Computed values

[rev-vdW-DF2] NH₂ adsorbed on the Co/Si-terminated CoSi(100) surface: net Bader charge on the adsorbate = -0.65 e, work function change on adsorption (one adsorbate per 1.17 nm²) = -0.43 eV, highest harmonic wavenumber of the adsorbate = 3445 cm-1
[rev-vdW-DF2] adsorbed BH₂ on Mo(110) with preadsorbed F at 10.7 atoms/nm², surface cell area 1.12 nm² (remark: the layer rearranges into a higher form than its reference, and a lower one may exist; the layer has a lower arrangement that the search missed): net Bader charge on the adsorbate = -0.62 e, work function change on adsorption = 0.24 eV, highest harmonic wavenumber of the adsorbate = 2369 cm-1
[r²SCAN+rVV10] Pt(MeCp)Me3 adsorbed on bare NiAl(110), associative (non-dissociative) adsorption at 1.08 nm⁻²: net Bader charge on the adsorbate = 0.01 e, work function change on adsorption = -0.35 eV
[rev-vdW-DF2] adsorbed SiHOCH₃ on Si-terminated TaSi₂(101̄2) (remark: the surface itself rearranges): net Bader charge on the adsorbate = -0.28 e, work function change on adsorption (one adsorbate per 1.53 nm²) = -0.27 eV, highest harmonic wavenumber of the adsorbate = 3025 cm-1
[r²SCAN+rVV10] MeOH adsorbed on bare β-Ga2O3(010), coverage 0.73 per nm², intact (remark: the surface is metastable, as it has a lower form): net Bader charge on the adsorbate = 0.05 e, vacuum level shift on adsorption = -0.56 eV
[rev-vdW-DF2] CoCp adsorbed on Al/Co-terminated CoAl(110): net Bader charge on the adsorbate = -0.41 e, work function change on adsorption (one adsorbate per 0.91 nm²) = -0.59 eV, highest harmonic wavenumber of the adsorbate = 3152 cm-1
[rev-vdW-DF2] Hf(NH)F₄ adsorbed on the Hf/N-terminated HfN(100) surface (remark: the program warned about an electronic state): net Bader charge on the adsorbate = -1.50 e, work function change on adsorption (one adsorbate per 1.03 nm²) = 1.18 eV, highest harmonic wavenumber of the adsorbate = 3438 cm-1
[r²SCAN+rVV10] VO(OiPr)3 adsorbed on bare Cu(111), associative (non-dissociative) adsorption at 0.67 nm⁻²: net Bader charge on the adsorbate = -0.15 e, work function change on adsorption = -1.06 eV
[r²SCAN+rVV10] PH₃ adsorbed on OH-terminated amorphous HfO₂ (6.7 OH nm⁻²), associative (non-dissociative) adsorption at 0.84 nm⁻² (remark: one small patch, and a learned potential made the glass): net Bader charge on the adsorbate = 0.05 e, vacuum level shift on adsorption = -0.20 eV
[r²SCAN+rVV10] CH3CH2OH on clean Rh(111), associative (non-dissociative) adsorption at 1.01 nm⁻²: net Bader charge on the adsorbate = 0.05 e, work function change on adsorption = -0.91 eV
[rev-vdW-DF2] adsorbed P atom on Ru(0001): net Bader charge on the adsorbate = -0.14 e, work function change on adsorption (one adsorbate per 1.02 nm²) = 0.01 eV, highest harmonic wavenumber of the adsorbate = 335 cm-1
[r²SCAN+rVV10] benzene adsorbed on bare NiSi(010), in the setting Pnma, whose b is the shortest axis, associative (non-dissociative) adsorption at 0.89 nm⁻² (remark: the thin slab distorts; the surface is metastable, as it has a lower form): net Bader charge on the adsorbate = -1.30 e, work function change on adsorption = -0.92 eV
[rev-vdW-DF2] CH₃CHNHCH₃ on the (111) surface of iridium: net Bader charge on the adsorbate = 0.08 e, work function change on adsorption (one adsorbate per 1.03 nm²) = -1.20 eV, highest harmonic wavenumber of the adsorbate = 3302 cm-1
[rev-vdW-DF2] atomic H adsorbed on Si-terminated tetragonal MoSi2(112) precovered with 2.4 N(CH3)2 per nm², 1.24 nm² cell: net Bader charge on the adsorbate = -0.64 e, work function change on adsorption = 0.06 eV, highest harmonic wavenumber of the adsorbate = 1967 cm-1
[r²SCAN+rVV10] Co(CO)3(NO) adsorbed on Si(100)-(2×1), with one OH and one H on each dimer, and every OH on the same side of the row, coverage 0.85 per nm², intact (remark: at best metastable, as a reacted form is lower in r2SCAN+rVV10): net Bader charge on the adsorbate = -0.01 e, vacuum level shift on adsorption = -0.03 eV
[rev-vdW-DF2] adsorbed NH₂ on Al-terminated Al₃Ti(110): net Bader charge on the adsorbate = -0.89 e, work function change on adsorption (one adsorbate per 1.4 nm²) = -0.34 eV, highest harmonic wavenumber of the adsorbate = 3395 cm-1
[rev-vdW-DF2] atomic H adsorbed on Al-terminated θ-CuAl2(001) precovered with 4.8 N(CH3)2 per nm², surface cell area 1.46 nm² (remark: the surface itself rearranges; the search may have missed a lower arrangement of the layer): net Bader charge on the adsorbate = -0.65 e, work function change on adsorption = -0.02 eV, highest harmonic wavenumber of the adsorbate = 1369 cm-1
[rev-vdW-DF2] Co(CH₃C(O)CHC(CH₂)O) fragment adsorbed on the (0001) surface of cobalt: net Bader charge on the adsorbate = -0.98 e, work function change on adsorption (one adsorbate per 0.85 nm²) = -0.71 eV, highest harmonic wavenumber of the adsorbate = 3082 cm-1
[r²SCAN+rVV10] TiCl₄ on the bare (101) surface of anatase TiO₂, associative (non-dissociative) adsorption at 0.86 nm⁻²: net Bader charge on the adsorbate = -0.06 e, vacuum level shift on adsorption = 0.79 eV
[rev-vdW-DF2] CH₂CHC(ads) on Si-terminated TiSi₂(111), C54 phase: net Bader charge on the adsorbate = -2.13 e, work function change on adsorption (one adsorbate per 1.36 nm²) = -0.28 eV, highest harmonic wavenumber of the adsorbate = 3029 cm-1
[r²SCAN+rVV10] ZnMe2 adsorbed on bare TiN(100), coverage 0.86 per nm², intact: net Bader charge on the adsorbate = -0.16 e, work function change on adsorption = 0.28 eV
[r²SCAN+rVV10] adsorbed C₂H₆ on hydroxylated alpha-Al₂O₃(0001), 15.3 bridging OH/nm², associative (non-dissociative) adsorption at 0.73 nm⁻²: net Bader charge on the adsorbate = 0.00 e, vacuum level shift on adsorption = 0.03 eV
[rev-vdW-DF2] CH₃CC on the (110) surface of tungsten: net Bader charge on the adsorbate = -1.39 e, work function change on adsorption (one adsorbate per 1.14 nm²) = -0.28 eV, highest harmonic wavenumber of the adsorbate = 2998 cm-1
[rev-vdW-DF2] adsorbed Ta(CH₃O)₃ on Al-terminated Al₃Ta(110): net Bader charge on the adsorbate = -1.43 e, work function change on adsorption (one adsorbate per 1.4 nm²) = -0.90 eV, highest harmonic wavenumber of the adsorbate = 3010 cm-1